DLPNO-CCSD(T)/CBS//B3LYP-D4 plus ωB97M-V/SMD solvation predicts that hydrolytic cleavage of the indium–phosphorus bond of the InP model compound In(OH)2(H2O)-PH2 by H2O in an aqueous medium (no further explicit waters, etchant at 1 mol/L, hydrolysis) (remark: this method missed its lab check; includes the metal's uptake of water; the metal may hold too few waters) has a reactant-complex free energy at 25 °C, referenced to the free reactants of 8.6 kJ mol⁻¹, a Gibbs energy at 25 °C of the activated complex (forming In···O, breaking In···P, transfer of H) minus that of the isolated reactants of 136.9 kJ mol⁻¹ and a Gibbs free energy of the product complex relative to the separated reactants at 25 °C of 46.6 kJ mol⁻¹.
r²SCAN + T-matrix and Boltzmann transport gives Co substituting for B (Co_B) in zinc-blende boron nitride (defect density 1e20 cm-3, -1 charge state, 3 unpaired spins, electron-phonon scattering not included) (remark: this method missed its lab check on dopants that give free carriers; leaves out scattering by the defect's spin or reorientation) an avg. phonon-defect scattering rate (ΔM only, f = 3 THz) of 0.40 ns⁻¹, an avg. phonon-defect scattering rate (ΔM only, f = 4 THz) of 1.5 ns⁻¹, an avg. phonon-defect scattering rate (ΔM only, f = 6 THz) of 15 ns⁻¹, an avg. phonon-defect scattering rate (ΔM only, f = 8 THz) of 160 ns⁻¹, an avg. phonon-defect scattering rate (ΔM only, f = 12 THz) of 140 ns⁻¹ and an avg. phonon-defect scattering rate (ΔM only, f = 16 THz) of 68 ns⁻¹.
RPBE//rev-vdW-DF2 gives the reaction cyclo[CH2CH2CHCHCH]* → CpH* + H* on Mo(110) a forward barrier Ea,fwd, referenced to the adsorbed reactant of 0.26 eV.
r²SCAN+rVV10 predicts that the etch step (*O)2SiF2 + CF4(g) → (*O)SiF3 + *OCF3 (CF4 breaking the Si-O back bond; once the site has reacted with 1 HF) on α-cristobalite SiO2(101) with 4.9 F per nm² (1.63 nm² cell) (remark: not checked against measurements) has an adsorption energy of the pre-reaction complex (negative if exothermic) of -0.26 eV, a reaction energy ΔEr (product relative to isolated reactants) of 0.44 eV and a reaction energy from separated reactants to product at the most favorable site found of -0.12 eV.
optB88-vdW//rev-vdW-DF2 gives adsorbed SiCl2(CH3)2 on Ru(0001) (remark: the same calculation in rev-vdW-DF2 missed its lab check on binding energies) a ΔG_ads (harmonic approximation, 200 °C, 10 Pa) of 0.46 eV, a ΔG_ads (harmonic approximation, 300 °C, 10 Pa) of 0.71 eV and a ΔG_ads (harmonic approximation, 400 °C, 10 Pa) of 0.95 eV.
ωB97M-V/SMD//B3LYP-D4 predicts that the third TS in the Si-O bond-breaking reaction between OH⁻(aq) and the SiO2 model cluster SiF3-OSi(OH)F2 (3 further explicit waters, etchant at 1 mol/L, associative path; at this point: Si-O forms) has a Wiberg bond order (WBO) of the silicon–oxygen bond to the leaving group of 0.56, an IAO charge on the central Si atom of 1.99 e, an intrinsic atomic orbital (IAO) charge of the departing oxygen of -1.03 e and a Si-O Wiberg bond order (forming bond) of 0.07.
transition-state theory on r²SCAN+rVV10 gives methoxo(methyl)bis(methylcyclopentadienyl)hafnium adsorbed on a full inhibitor layer of butanethiol (bound by BuSH + OH* → C4H9S* + H2O; 3.3 per nm²) on non-crystalline HfO2 with 6.7 surface OH groups per square nanometer (1.19 nm² supercell) (remark: not checked against measurements; one patch of a glass that a learned potential made; with estimated vibrations) an Arrhenius desorption activation energy of the intact molecule at 250 °C of 0.94 eV, a log10 of the pre-exponential factor for molecular desorption in s⁻¹ at 250 °C of 18.8, a log10 of the molecular desorption rate constant in s⁻¹ at 150 °C of 7.6, a log10 of the molecular desorption rate constant in s⁻¹ at 250 °C of 9.7 and a log10 of the molecular desorption rate constant in s⁻¹ at 350 °C of 11.2.
r²SCAN+rVV10 gives a P4mm PbTiO3(001) ferroelectric capacitor with SrO-terminated SrRuO3(001) top and bottom electrodes in short circuit (17 cation planes thick, ending in TiO2, cubic perovskite SrRuO3 strained to fit the film, abrupt single-domain model, planes counted from the interface that the polarization points away from) (remark: not checked against measurements) a mean QTAIM charge of the cations in cation plane 7 of 2.32 e, a mean QTAIM charge of the cations in cation plane 8 of 1.44 e, a mean QTAIM charge of the cations in cation plane 9 of 2.32 e, a mean QTAIM charge of the cations in cation plane 10 of 1.44 e, a mean QTAIM charge of the cations in cation plane 11 of 2.32 e and a mean QTAIM charge of the cations in cation plane 12 of 1.44 e.